{"compound": "NiSi", "space_group": "Pnma", "system": "randomly distributed substitutional Ru on Ni sites, 3.1 defects per 100 lattice sites, i.e. 6% of the Ni sublattice", "method": "DFT (PBEsol)", "typical nearest-neighbour Ru–Ru separation [Å]": 4.03, "typical nearest-neighbor distance from Ru to Ni [Å]": 2.70, "typical nearest-neighbor distance from Ru to Si [Å]": 2.32, "typical nearest-neighbour Ni–Ni separation [Å]": 2.66, "typical nearest-neighbor distance from Ni to Si [Å]": 2.27, "typical nearest-neighbour Si–Si separation [Å]": 2.64}